| compound | space group | theory | remark | energy of mixing from LiAlO2 and LiGaO2 in the R-3m structure [meV/atom] |
|---|---|---|---|---|
| Li$_3$AlGa$_2$O$_6$ | C2/m | r2SCAN | doubtful: it includes the strain energy of another functional's geometry | 8.006 |